Computed values

- bixbyite indium(III) oxide, substitutional Pd impurity at the In site, charge 0, spin 1/2, on the In site with 6 O at a mean 2.18 Å, about Ci symmetry, nucleus: In with 6 O at 2.14 to 2.24 Å, 3.35 Å from the atom with the most spin, mean of 2 alike, the lower in axial coupling's size of 2 such: PBEsol on HSE06 geometries quadrupole coupling eQVzz/h of ¹¹⁵In 142 MHz, net spin on the atom (in its Voronoi cell) 0.000 electrons